Crystal, System, Method, Remark, net growth per cycle of ruthenium at a deposition temperature of 300 °C [atoms/nm²]
"thermal (plasma-free) ALD of Ru on Ru(0001), RuCl₄ + (CH₃)₂NNH₂ chemistry", "doses: 10 Pa for 2 s then 100 Pa for 10 s, with 5 s purges", a mean-field microkinetic model on r²SCAN+rVV10//rev-vdW-DF2 (worse than guessing on published processes), "this model missed its lab check; the precursor may be bound too weakly, as this method favours another spin; unlimited, CVD-like growth from an endless supply of gas", 0.80